PBE+D3(BJ) predicts that W2S3Se in P3m1 has a lattice constant a of 3.184 Å, a lattice constant c of 12.30 Å, a density of 8.348 g/cm³, a mean distance to the nearest neighbour of 2.430 Å and a mean distance from W to its 6 nearest neighbours of 2.440 Å. r²SCAN gives FeCu<sub>4</sub>Al<sub>5</sub> (101) in P4/mmm (11.5 Å thick) (remark: doubtful) a work function of 4.4 eV. EAM (force field) predicts that Fe3CoPtNi in Amm2 has a shear modulus (Hill average) of 39.75 GPa, a Young's modulus (Hill average) of 110.1 GPa, a Poisson's ratio (Hill average) of 0.384, a longitudinal speed of sound in a polycrystal of 4.299 km/s, a transverse speed of sound in a polycrystal of 1.863 km/s and an elastic Debye temperature of 276.8 K. r2SCAN+rVV10 gives a freestanding sheet of NbMoS<sub>4</sub> in Cm (3-layer-thick film) a work function of 6.3 eV.